First-principles data

When tetragonal WHfS4 [I-4, #82] is calculated with DFT (PBE), the N(E) within ~0.2 eV of E_F is 1.035 states/eV per atom.
When rhombohedral Hf2Zr2C3N [R3m, #160] is calculated with DFT-LDA, the N(E) within ~0.2 eV of E_F is 0.160 states/eV per atom.
We ran DFT (PBE) on tetragonal Ge3C [P-4m2, #115] and found that its N(E) within ~0.2 eV of E_F is 0.066 states/eV per atom.
We ran r2SCAN meta-GGA on NbW [Pm-3m] and found that its N(E) within ~0.2 eV of E_F is 0.603 states/eV per atom, its ⟨v_F⟩ is 7.951 10⁵ m/s, its Voigt–Reuss–Hill shear modulus is 75.64 GPa, its VRH Young's modulus is 205.7 GPa and its structural energy difference relative to the Cmmm form is 4.05 meV per atom.
We ran PW91 on HfNbCN [R3m] and found that its N(E) within ~0.2 eV of E_F is 0.329 states/eV per atom and its ⟨v_F⟩ is 6.701 10⁵ m/s.
When orthorhombic TaNb2P3 [Amm2, #38] is calculated with optB88-vdW, the N(E) within ~0.2 eV of E_F is 0.249 states/eV per atom.
When CaCu5-type lanthanum pentanickel (+0.8% biaxial strain in the (0001) plane) is calculated with PW91, the N(E) within ~0.2 eV of E_F is 0.966 states/eV per atom, the spin polarization near E_F is -33.06 % and the largest atomic spin magnetic moment is 0.333 μ_B.
When rhombohedral Mn2Pt2SnSb [R3m, #160] is calculated with PW91, the N(E) within ~0.2 eV of E_F is 0.408 states/eV per atom, the spin polarization near E_F is 24.50 % and the largest atomic spin magnetic moment is 3.595 μ_B.
When TaMoN2 [P63/mmc] (+1.5% biaxial strain in the (10-10) plane, other dimensions held) is calculated with DFT (PBE), the N(E) within ~0.2 eV of E_F is 0.286 states/eV per atom, the E(ε) − E(0) is 12.07 meV per atom and the ⟨σ_∥⟩ (tension positive) is 12.08 GPa.
When orthorhombic MoGeSi [Cmmm, #65] (+1.2% uniaxial strain along [001]) is calculated with revPBE, the N(E) within ~0.2 eV of E_F is 0.137 states/eV per atom.
We ran DFT (PBEsol) on orthorhombic RuPtO4 [Cmmm, #65] (+0.5% uniaxial strain along [010]) and found that its N(E) within ~0.2 eV of E_F is 0.616 states/eV per atom, its E(ε) − E(0) is 0.255 meV per atom and its axial stress under uniaxial loading (tensile positive) is 1.956 GPa.
When tetragonal V2MnFe [P4/mmm, #123] is calculated with r2SCAN meta-GGA (remark: doubtful), the N(E) within ~0.2 eV of E_F is 0.729 states/eV per atom, the ⟨v_F⟩ is 3.056 10⁵ m/s, the spin polarization near E_F is 42.09 % and the largest atomic spin magnetic moment is 1.728 μ_B.